Computed values

single-silanol-terminated (101) surface of α-cristobalite SiO2 with a hydroxyl density of 4.9 nm⁻², etch step (*CH2)SiF2(CH3) + H2O(g) → *CH3 + SiF2(CH3)(OH)(g) (H2O breaking the last Si-C back bond), lateral cell size: 1.63 nm²
functional: r²SCAN+rVV10
slab HOMO energy vs. vacuum after reaction, with any gas-phase product removed: -7.96 eV
vacuum-aligned lowest unoccupied level of the product slab, free of gaseous products: -1.38 eV
outward dipole difference per cell, μ_final − μ_initial, between the surfaces after and before the step, with any gaseous product desorbed: 0.20 e Å